Calculations on a surface Al atom (bonded to 6 Ru and 2 Al, and to O of the adsorbate; level with the adsorbate-free surface's top heavy atom; one of 2 alike) beside reacted RuO4 (split into O2Ru (on Al and Ru) and 2 × O (on Al and Ru)) on bare RuAl(110) surface (adsorption density 1.00 nm⁻²) with PBEsol ΔSCF on r2SCAN+rVV10 geometries (remark: its lab check passed, but had no case like this; other products may be lower) yield a binding energy offset of the aluminum 2p3/2 photoemission peak from the substrate's own peak of 0.36 eV.

Calculations on a Ga atom (bonded to 4 O; 3.50 Å from the defect) at an O vacancy (charge 0; the missing O was bonded to 1 In, 1 Ga and 1 Zn; nearest metals Ga at 1.5 Å, Zn at 1.8 Å, In at 1.8 Å, In at 3.4 Å and Zn at 3.4 Å) in InGaZnO<sub>4</sub> (amorphous, quench rate = 3 K/ps) with r²SCAN (remark: such values missed their lab check; a learned potential made the glass) yield a quadrupole interaction constant C_Q of the ⁷¹Ga nucleus of 15.3 MHz and an electric field gradient asymmetry parameter of 0.58.

With HSE06, we obtain for V_O–H complex near the a-SiO<sub>2</sub>/a-InGaZnO<sub>4</sub> interface, model 2 (in the amorphous SiO<sub>2</sub>, 5.7 Å away from interface 1) (remark: one site in one model; the passivant doesn't stay bonded at the defect; its depth differs with its charge; not checked against measurements) an E<sub>bind</sub> (> 0 if bound) relative to interstitial H 5.0 Å into amorphous SiO<sub>2</sub>, E<sub>F</sub> at VBM (a-InGaZnO<sub>4</sub>) of 0.64 eV.

Calculations on the bond scission of adsorbed CH<sub>3</sub>C(O)<sub>2</sub>CHC(CH)O that gives CH<sub>3</sub>C(O)<sub>2</sub>CC(CH)O* and H* on ruthenium (10-15) with harmonic transition-state theory on optB88-vdW//rev-vdW-DF2 (remark: the same calculation in rev-vdW-DF2 missed its lab check on barriers) yield a log10 k<sub>f</sub>(200 °C) in s⁻¹ of 8.4, a log10 k<sub>f</sub>(300 °C) in s⁻¹ of 9.2, a log10 k<sub>f</sub>(400 °C) in s⁻¹ of 9.9 and a lg(k<sub>rev</sub>/s⁻¹) at 300 °C, site-normalised, unit coverages of 5.8.

With r²SCAN, we obtain for Ru at the coincidence boundary between Cu (111) and hexagonal wurtzite AlN (000-1) terminated by N (most open Cu site substituted (one solute per 0.72 nm²), 13:9 commensurate cells, misorientation 13.9°, AlN strains -2.2% and -2.2%) (remark: not checked against measurements; an idealized interface, with no sites tried inside the AlN) a ΔE<sub>seg</sub> (bulk Cu substitutional reference, negative = exothermic segregation) of 0.58 eV.

With ωB97M-V//r2SCAN+rVV10, we obtain for the reaction iPrOH → OiPr* + H* (by O-H scission, opening one of the surface's Si-O bonds; iPrOH = isopropanol) on non-crystalline SiO<sub>2</sub> with 4.1 surface OH groups per square nanometer (1.45 nm² surface unit cell) (remark: r2SCAN+rVV10 missed its lab check on barriers; a higher saddle may lie on the way; a lower path may exist; one patch of a glass that a learned potential made; the slab has a lower form) an E<sub>TS</sub> − E<sub>IS</sub>, with the adsorbed state as initial state (IS) of 1.48 eV and an E<sub>TS</sub> − E(separated reactants) of 0.42 eV.

Calculations on an O atom (bonded to 3 In and 1 Zn; to 3 In without the defect; 3.58 Å from the defect) at interstitial H (charge -1; as H on metal; nearest metals Zn at 1.7 Å, In at 1.9 Å, In at 2.9 Å, Zn at 3.1 Å and In at 3.5 Å) in amorphous indium gallium zinc oxide with an atomic ratio of In:Ga:Zn = 5:1:3 with r²SCAN (remark: not checked against measurements; a learned potential made the glass; usually not the lowest form at this charge; includes a lasting rearrangement of the glass; without the cell's charged background, about 0.2 eV higher per unit of positive charge; with the core hole its sign may differ) yield an initial-state contribution to the O 1s binding energy shift from the average over O atoms in the defect-free film of -0.11 eV and an O 1s binding energy shift in the initial-state approximation, relative to the same atom without the defect of 0.14 eV.

Calculations on the reaction CFI(g) + e⁻ → CI⁻(g) + F(g) with r2SCAN-D4//ωB97X-D3(BJ) (remark: not checked against measurements) yield a 0 K thermochemical limit for the reaction of 3.09 eV.

With B2GP-PLYP-D3(BJ)//ωB97X-D3(BJ), we obtain for the gas-phase dissociation Si(OSiH3) → Si + SiH3O (remark: not checked against measurements) a dissociation energy at 0 K of 5.26 eV.

Calculations on dmap adsorbed on Al-terminated θ-CuAl2(001) precovered with 2.7 dmap per nm² (1.83 nm² cell, dmap: 1-dimethylamino-2-propoxide) with RPBE//rev-vdW-DF2 (remark: the same calculation in rev-vdW-DF2 missed its lab check on clean surfaces; the surface itself rearranges; the layer rearranges into a higher form than its reference, and a lower one may exist; the search may have missed a lower arrangement of the layer; the clean surface's cell may differ in width) yield an adsorption energy difference from the bare surface (positive if weaker) of 2.57 eV.

Calculations on the (Ga<sub>Si</sub> + In<sub>Si</sub>) complex in diamond cubic Si (global-minimum configuration found for each charge state) with HSE06 yield a (0/-) charge transition level above the VBM of 0.67 eV, a linear pressure coefficient of ε(0/-1) − E<sub>VBM</sub> of -8 meV/GPa and a pressure dependence of the (0/-1) level depth below E<sub>C</sub>, d(E<sub>C</sub> − E<sub>T</sub>)/dP of -10 meV/GPa.

With HSE06, we obtain for Hf<sub>Ge</sub> in cristobalite-like GeSe<sub>2</sub> in I-42d (μ<sub>i</sub> = μ<sub>i</sub>(pure element) for every species) (remark: a hybrid suits this metal reservoir poorly; not checked against measurements) a formation energy for E<sub>F</sub> in the middle of the band gap of -2.12 eV, a favoured charge state with the Fermi energy at the middle of the band gap of 0.00 e, a formation energy at the VBM for charge state 0 of -2.12 eV and a formation energy at the VBM for charge state -2 of 1.53 eV.